DFT results

Sn5Ge7 (P3, No. 143), B atom occupying a Ge lattice site (next to 4 Sn), 1 in 21 by vdW-DF2 → density of states N(E) averaged over approximately EF ± 0.4 eV 0.143 states/eV per atom
Mg3La4Sc (P4/mmm, No. 123), (110) slab, 8.2 Å film by HSE (remark: doubtful: it includes the strain energy of another functional's geometry) → surface energy γ 0.87 J/m^2